Computed values

crystal; symmetry; case; functional; remark; result
body-centered cubic V; -; -; MN15-L; -; density of states within about 0.4 eV of the Fermi energy 1.547 states/eV per atom
tetragonal ZnCu4Ca2Si3; P-4m2; neutral Cu-on-Si antisite (4-fold site), 30-atom cell; r2SCAN; -; "average nearest-neighbor outward relaxation at the defect site 0.063 Å; maximum host-atom displacement 0.081 Å"
NbTi5O12; C2/m; neutral Ti vacancy (site 3 of 3), 36-atom cell, from the pure elements; r2SCAN; -; formation energy 10.26 eV
orthorhombic Sn2In3Mg; Cmmm; -; optB88-vdW; doubtful: it includes the strain energy of another functional's geometry; E_f 0.05 eV atom⁻¹
tetragonal Pt5Fe4; I4/mmm; -; EAM (force field); -; "G_VRH 61.60 GPa; polycrystalline Young's modulus (Hill) 169.0 GPa; stiffness matrix element C11 317.2 GPa; stiffness matrix element C12 129.2 GPa; stiffness matrix element C13 198.2 GPa; stiffness matrix element C33 304.6 GPa"
hexagonal In2FeTi6; P-62m; neutral Ti vacancy (13-fold site), 27-atom cell, from the pure elements; LDA; doubtful: it includes the strain energy of another functional's geometry; formation energy 2.06 eV
TiTaCu2Ge4; P4mm; -; AM05; -; density of states within about 0.4 eV of the Fermi energy 0.255 states/eV per atom
CaWO4; I41/amd; (100) surface, 3.7 Å film; PBEsol; -; electron affinity 2.86 eV
MgCuAs; P63mc; -; PBEsol; doubtful: the gap is so narrow that the bands may be crossed or inverted; theoretical lowest direct band-gap energy E_dir 0.026 eV
orthorhombic Zn5Co6Hf; Cmmm; -; MACE-MPA-0 (machine-learned potential); -; bulk modulus B0 164 GPa
Mg2Zn3SSe4; Imm2; Cu substituting for Mg (next to 4 Se), 1 in 10; r2SCAN; -; "net μ_spin per cell 1 μB; maximum local spin moment 0.378 μB"
orthorhombic Ag3PdLa4; Pmm2; neutral La self-interstitial, 32-atom cell, from the pure elements; PET-OMat-S (machine-learned potential); -; formation energy 1.53 eV